Calculated properties

Q: What does r2SCAN give for a (102)-oriented surface of Zn2GeSiAs4 (space group I-4)?
A: The surface formation energy is 0.78 J/m^2.

Q: What does r2SCAN give for TaZnLiO4 (space group Imma)?
A: The incompressibility is 135 GPa.

Q: What does r2SCAN give for Be2CdMgS4 (space group P2_1)?
A: The incompressibility is 76 GPa.

Q: What does r2SCAN+rVV10 give for BiYO4 (space group Cmmm)?
A: The calculated minimum direct band gap is 0.67 eV.

Q: What does r2SCAN+rVV10 give for Be16Zn4Se19 (space group I-4)?
A: The total magnetic moment per atom is 0.00 μ_B/atom.

Task: estimate the r2SCAN result for Bi2Pt6Sc (space group I4mm).
Answer: incompressibility 127 GPa

Q: What does r2SCAN+rVV10 give for Zn4Mg2Ca2As2Te3Se2 (space group R3m)?
A: The incompressibility is 44 GPa.

Q: What does r2SCAN, harmonic give for Sr3Ge2Sb4 (space group P2_1/c)?
A: The r2SCAN frequency of the lowest optical mode at Γ (negative values denote imaginary frequencies) is 41 1/cm, the largest vibrational wavenumber at the Brillouin-zone centre (r2SCAN, LO shift omitted) is 249 1/cm, the lowest cell-doubling phonon frequency (r2SCAN, negative if imaginary) is 25 1/cm, the r2SCAN imaginary soft-mode frequency (most negative value, 0 if none) is 0 1/cm, the max. phonon freq. (r2SCAN) is 249 1/cm and the mode-averaged phonon frequency ω_avg from the r2SCAN meta-GGA is 115 1/cm.